DFT results

## HfO2 (space group Pca21), F on O's site next to a vacancy of O, charge 0, spin 1/2, on the O site with 3 Hf at a mean 2.10 Å and the O site with 4 Hf at a mean 2.18 Å, about C1 symmetry, nucleus: Hf with 7 O at 2.03 to 2.26 Å, 5.9 Å from the atom with the most spin
DD-PBE0 on HSE06 geometries results
remark: the electron may be partly the host's own
Voronoi spin population of the atom: 0.004 electrons